| Crystal | Space group | Method | Hole effective mass m_h* harmonically averaged over directions [m0] |
|---|---|---|---|
| rhombohedral CsBiS2 | R-3m, #166 | vdW-DF-C09 | 0.693 |